crystal & space group & system & theory & remark & result \\
\hline
cubic Sr3CaO & Pm-3m, #221 & - & PET-OMat-S (machine-learned potential) & - & elastic stiffness coefficient c11 28.20 GPa; elastic stiffness coefficient c12 32.83 GPa; elastic stiffness coefficient c44 25.00 GPa \\
BeCaTe2 & I-42d & - & MACE-MPA-0 (machine-learned potential) & - & elastic stiffness coefficient c11 92.21 GPa; elastic stiffness coefficient c12 37.08 GPa; elastic stiffness coefficient c13 29.23 GPa; elastic stiffness coefficient c33 26.66 GPa; elastic stiffness coefficient c44 15.15 GPa \\
tetragonal Zr4W & I4/m, #87 & - & EAM (force field) & - & elastic stiffness coefficient c11 164.2 GPa; elastic stiffness coefficient c12 52.68 GPa; elastic stiffness coefficient c13 112.1 GPa; elastic stiffness coefficient c33 178.5 GPa; elastic stiffness coefficient c44 75.74 GPa \\
hexagonal Ru6BSi2 & P-62m, #189 & - & PET-OMat-S (machine-learned potential) & doubtful: the cell is unstable against strain in DFT & elastic stiffness coefficient c11 284.1 GPa; elastic stiffness coefficient c12 310.2 GPa; elastic stiffness coefficient c13 153.8 GPa; elastic stiffness coefficient c33 448.5 GPa; elastic stiffness coefficient c44 130.7 GPa \\
MnFe3Pb4 & R3 & - & PET-OMat-S (machine-learned potential) & - & elastic stiffness coefficient c11 26.25 GPa; elastic stiffness coefficient c12 89.21 GPa; elastic stiffness coefficient c13 45.08 GPa; elastic stiffness coefficient c33 109.7 GPa; elastic stiffness coefficient c44 -13.38 GPa \\
hexagonal Gd3MgCd12 & P-6m2, #187 & - & PET-OMat-S (machine-learned potential) & - & elastic stiffness coefficient c11 50.97 GPa; elastic stiffness coefficient c12 52.26 GPa; elastic stiffness coefficient c13 34.40 GPa; elastic stiffness coefficient c33 91.34 GPa; elastic stiffness coefficient c44 17.52 GPa \\
hexagonal LuV2 & P6/mmm, #191 & - & SevenNet-l3i5 (machine-learned potential) & - & elastic stiffness coefficient c11 -330.9 GPa; elastic stiffness coefficient c12 576.9 GPa; elastic stiffness coefficient c13 66.30 GPa; elastic stiffness coefficient c33 167.3 GPa; elastic stiffness coefficient c44 34.21 GPa \\
CrRh4CoAl2 & P4/mmm & - & SevenNet-l3i5 (machine-learned potential) & - & elastic stiffness coefficient c11 324.5 GPa; elastic stiffness coefficient c12 87.25 GPa; elastic stiffness coefficient c13 196.8 GPa; elastic stiffness coefficient c33 214.3 GPa; elastic stiffness coefficient c44 107.4 GPa \\
cubic TaIrCuIn & F-43m, #216 & - & PBEsol & - & elastic stiffness coefficient c11 210.1 GPa; elastic stiffness coefficient c12 211.8 GPa; elastic stiffness coefficient c44 96.17 GPa \\
tetragonal Zr7Mo & I4/mmm, #139 & - & EAM (force field) & - & elastic stiffness coefficient c11 204.3 GPa; elastic stiffness coefficient c12 32.74 GPa; elastic stiffness coefficient c13 115.8 GPa; elastic stiffness coefficient c33 138.4 GPa; elastic stiffness coefficient c44 75.18 GPa \\
trigonal Nb2Co4Pt3 & P-3m1, #164 & - & SevenNet-l3i5 (machine-learned potential) & doubtful: the cell is unstable against strain in DFT & elastic stiffness coefficient c11 265.0 GPa; elastic stiffness coefficient c12 213.5 GPa; elastic stiffness coefficient c13 160.2 GPa; elastic stiffness coefficient c33 334.1 GPa; elastic stiffness coefficient c44 24.67 GPa \\
tetragonal Pb2GeO4 & I4/mmm, #139 & - & LDA & doubtful: the cell is unstable against strain in DFT & elastic stiffness coefficient c11 226.0 GPa; elastic stiffness coefficient c12 91.84 GPa; elastic stiffness coefficient c13 91.59 GPa; elastic stiffness coefficient c33 211.9 GPa; elastic stiffness coefficient c44 -39.34 GPa \\
tetragonal Ta2Ag3 & I4/mmm, #139 & - & MACE-MPA-0 (machine-learned potential) & - & elastic stiffness coefficient c11 224.6 GPa; elastic stiffness coefficient c12 93.46 GPa; elastic stiffness coefficient c13 103.7 GPa; elastic stiffness coefficient c33 156.7 GPa; elastic stiffness coefficient c44 58.92 GPa \\
cubic LuN2 & Fm-3m, #225 & in the NpN2 lattice & HSE06 & doubtful & elastic stiffness coefficient c11 -257.6 GPa \\
SrNiBr6 & R-3 & - & AM05 & - & elastic stiffness coefficient c11 43.63 GPa; elastic stiffness coefficient c12 28.94 GPa; elastic stiffness coefficient c13 26.30 GPa; elastic stiffness coefficient c33 48.69 GPa; elastic stiffness coefficient c44 7.33 GPa \\
tetragonal HfMnRhIr & P-42m, #111 & - & PET-OMat-S (machine-learned potential) & - & elastic stiffness coefficient c11 205.1 GPa; elastic stiffness coefficient c12 216.9 GPa; elastic stiffness coefficient c13 146.5 GPa; elastic stiffness coefficient c33 237.0 GPa; elastic stiffness coefficient c44 82.58 GPa \\
cubic TiRhAgSn & F-43m, #216 & - & r2SCAN & doubtful: the cell is unstable against strain in DFT & elastic stiffness coefficient c11 143.0 GPa; elastic stiffness coefficient c12 162.7 GPa; elastic stiffness coefficient c44 46.71 GPa \\
cubic Ag2CaGe & Fm-3m, #225 & - & PET-OMAD-S (machine-learned potential) & - & elastic stiffness coefficient c11 62.97 GPa; elastic stiffness coefficient c12 68.41 GPa; elastic stiffness coefficient c44 15.16 GPa \\
SnTe2 & Pa-3 & - & SG4 & - & elastic stiffness coefficient c11 19.30 GPa; elastic stiffness coefficient c12 38.39 GPa; elastic stiffness coefficient c44 0.60 GPa \\
trigonal TiMoCo & P3m1, #156 & - & MACE-MPA-0 (machine-learned potential) & - & elastic stiffness coefficient c11 217.6 GPa; elastic stiffness coefficient c12 198.3 GPa; elastic stiffness coefficient c13 148.8 GPa; elastic stiffness coefficient c33 257.3 GPa; elastic stiffness coefficient c44 -205.9 GPa \\
cubic NpBi & Fm-3m, #225 & - & r2SCAN & doubtful: the cell is unstable against strain in DFT & elastic stiffness coefficient c11 64.93 GPa; elastic stiffness coefficient c12 -5.17 GPa; elastic stiffness coefficient c44 -40.72 GPa \\
tetragonal Au2Cu3 & I4/mmm, #139 & - & PET-MAD-S 1.6 (machine-learned potential) & - & elastic stiffness coefficient c11 128.9 GPa; elastic stiffness coefficient c12 141.9 GPa; elastic stiffness coefficient c13 133.0 GPa; elastic stiffness coefficient c33 179.5 GPa; elastic stiffness coefficient c44 70.22 GPa \\
hexagonal ZrZn2Ga & P63/mmc, #194 & - & PET-MAD-S 1.6 (machine-learned potential) & - & elastic stiffness coefficient c11 59.09 GPa; elastic stiffness coefficient c12 168.4 GPa; elastic stiffness coefficient c13 64.51 GPa; elastic stiffness coefficient c33 97.63 GPa; elastic stiffness coefficient c44 25.04 GPa \\
trigonal PtNi7Ge4 & P-3m1, #164 & - & SevenNet-0 (machine-learned potential) & - & elastic stiffness coefficient c11 205.0 GPa; elastic stiffness coefficient c12 226.3 GPa; elastic stiffness coefficient c13 119.5 GPa; elastic stiffness coefficient c33 222.1 GPa; elastic stiffness coefficient c44 13.20 GPa \\